Calculated properties

Task: estimate the ωB97M(2)//PBE0-D3(BJ) result for the gas-phase reaction Sc(iPr-amd)3 → Sc(iPr-amd)2 + iPr-amd (iPr-amd: N,N'-diisopropylacetamidinato) (remark: not checked against measurements).
Answer: bond dissociation enthalpy at 298 K 486.1 kJ/mol